First-principles data

According to rev-vdW-DF2, BHBr2(ads) on Mo(110) (remark: this method missed its lab check; some starts fell apart, so it may be short-lived) has an adsorption energy (negative if bound) of -2.78 eV and a formation energy (against HBr(g), BH3(g) and H2(g)) of -4.34 eV.